Simulation summary

rutile titanium dioxide, substitutional Tc on the Ti site (TcTi), total magnetization (μB): 3 for q = 0, 2 for q = -1 by DD-r²SCAN + one-dimensional multiphonon theory with HSE06 coupling (remark: depends on the cell's size; from an extrapolated curve; such values missed their lab check badly, and real capture can be far faster) => electron-capture cross section of the 0 charge state at room temperature, direct multiphonon process 5.3e-15 cm²
2H-aluminum nitride, Mg–vacancy defect pair (MgAl–VAl), total magnetization (μB): 2 for q = 0, 3 for q = -1 by DD-r²SCAN + one-dimensional multiphonon theory with HSE06 coupling (remark: the spin is unsure; may be a broken-symmetry spin state; the carrier changes its orbital on the way; other routes probably dominate; such values missed their lab check badly, and real capture can be far faster) => direct multiphonon hole capture cross-section at room temperature, charge state -1 1.7e-18 cm²
HfZrO4 (Pc), Si on Hf's site next to a vacancy of O, on the O site with 2 Hf + 2 Zr neighbours at a mean 2.19 Å, net spin 1 μB at charge +1 and 0 μB at charge 0, in a metastable form at charge 0 by DD-r²SCAN + one-dimensional multiphonon theory with HSE06 coupling (remark: one charge is never the lowest (negative U); other routes probably dominate; such values missed their lab check badly, and real capture can be far faster) => electron-capture cross section of the +1 charge state at room temperature, direct multiphonon process 1.7e-16 cm²
monoclinic HfO2 (P21/c), interstitial W, net spin 1 μB at charge +3 and 0 μB at charge +2 by r²SCAN + one-dimensional multiphonon theory with HSE06 coupling (remark: other routes probably dominate; such values missed their lab check badly, and real capture can be far faster) => electron-capture cross section of the +3 charge state at room temperature, direct multiphonon process 8e-19 cm²
hexagonal gallium nitride, B–Li defect pair (BGa–LiGa), spin magnetic moments of 1 and 0 μB in charge states +1 and 0, respectively, metastable in charge state 0 by HISS + one-dimensional multiphonon theory with HSE06 coupling (remark: the same atoms are lower as another defect; other routes probably dominate; such values missed their lab check badly, and real capture can be far faster) => electron-capture cross section of the +1 charge state at room temperature, direct multiphonon process 1.4e-18 cm²
α-quartz silica (P3221), As–Zr defect pair (AsSi–ZrSi), total magnetization (μB): 1 for q = 0, 0 for q = -1 by r²SCAN + one-dimensional multiphonon theory with HSE06 coupling (remark: one charge is never the lowest (negative U); from an extrapolated curve; other routes probably dominate; such values missed their lab check badly, and real capture can be far faster) => direct multiphonon hole capture cross-section at room temperature, charge state -1 1.3e-16 cm²
c-indium(III) oxide, substitutional Re on the In site (ReIn), In site with O coordination number 6 and average bond distance 2.18 Å, supercell moment 2 μB for charge +2, 3 μB for charge +1, metastable atomic arrangement for charge +2 by HSE06 + one-dimensional multiphonon theory (remark: the host also self-traps holes; from an extrapolated curve; the repulsion is overstated; depends on where the coupling is taken; such values missed their lab check badly, and real capture can be far faster) => direct multiphonon hole capture cross-section at room temperature, charge state +1 3e-23 cm², direct multiphonon hole capture cross-section at 450 K, charge state +1 4.9e-22 cm², C_p (300 K, direct multiphonon capture, defect charge q = +1 before capture) 1.5e-16 cm³/s, thermal activation energy of σ_p near 300 K, hole capture by the defect in charge state +1 0.18 eV
4H-silicon carbide (P63mc), Ga–H defect pair (Ga_Si–H_i), quasi-cubic Si site, spin moment 1 μB in charge state -1 and 0 μB in charge state -2 by r²SCAN + one-dimensional multiphonon theory with HSE06 coupling (remark: one charge is never the lowest (negative U); the pair isn't bound at some charges; from an extrapolated curve; other routes probably dominate; such values missed their lab check badly, and real capture can be far faster) => direct multiphonon hole capture cross-section at room temperature, charge state -2 3.4e-16 cm²